Simulation summary

## rutile TiO2 (space group #136), substitutional Cu impurity at the Ti site, charge state 0, total spin 3/2, approximate point group C1
hybrid DFT (HSE06) results
remark: a lower, rearranged state exists
total spin-up minus spin-down population of the Cu atoms: 1.10 electrons
total spin-up minus spin-down population of the O atoms: 1.93 electrons
total spin-up minus spin-down population of the Ti atoms: -0.03 electrons

## monoclinic HfO2, substitutional Cu impurity at the Hf site, net charge +1, spin quantum number 1, approx. C1 local symmetry
PBEsol on HSE06 geometries results
remark: a lower, rearranged state exists; the ground state is unsure
total spin-up minus spin-down population of the Cu atoms: 0.05 electrons
total spin-up minus spin-down population of the Hf atoms: -0.06 electrons
total spin-up minus spin-down population of the O atoms: 2.01 electrons

## c-Si, Cu substitutional, charge state 0, total spin 1/2, point group approx. Cs
r2SCAN on HSE06 geometries results
remark: not the lowest state that a search found; not HSE06's ground state; may be spin-contaminated; sensitive to the k-mesh
total spin-up minus spin-down population of the Cu atoms: 0.17 electrons
total spin-up minus spin-down population of the Si atoms: 0.83 electrons

## zinc-blende SiGe, Cu interstitial, atomically ordered alloy, net charge 0, electron spin 1/2, point symmetry close to -43m
DD-PBE0 on HSE06 geometries results
remark: probably depends on the cell's size
total spin-up minus spin-down population of the Cu atoms: 0.12 electrons
total spin-up minus spin-down population of the Ge atoms: 0.31 electrons
total spin-up minus spin-down population of the Si atoms: 0.56 electrons

## α-quartz SiO2 (space group P3221), N on O's site next to interstitial Cu, charge +1, spin 1/2, about C1 symmetry
r2SCAN on HSE06 geometries results
total spin-up minus spin-down population of the Cu atoms: 0.56 electrons
total spin-up minus spin-down population of the N atoms: 0.27 electrons
total spin-up minus spin-down population of the O atoms: 0.16 electrons
total spin-up minus spin-down population of the Si atoms: 0.01 electrons

## B4 ZnO, substitutional Cu impurity at the Zn site, charge state 0, total spin 1/2, point group approx. Cs
r2SCAN on HSE06 geometries results
remark: its structure isn't quite that of the measured centre
total spin-up minus spin-down population of the Cu atoms: 0.71 electrons
total spin-up minus spin-down population of the O atoms: 0.27 electrons
total spin-up minus spin-down population of the Zn atoms: 0.02 electrons

## beta-Ga2O3 (space group #12), substitutional Cu impurity at the Ga site, defect charge -1, S = 1/2, Ga position (6 × O, d_avg = 2.00 Å), ~C1 point symmetry
hybrid DFT (HSE06) results
total spin-up minus spin-down population of the Cu atoms: 0.80 electrons
total spin-up minus spin-down population of the Ga atoms: 0.01 electrons
total spin-up minus spin-down population of the O atoms: 0.20 electrons

## wurtzite GaN, substitutional Cu impurity at the Ga site, charge state +1, total spin 3/2, approximate point group C3v
hybrid DFT (HSE06) results
total spin-up minus spin-down population of the Cu atoms: 0.85 electrons
total spin-up minus spin-down population of the Ga atoms: -0.01 electrons
total spin-up minus spin-down population of the N atoms: 2.16 electrons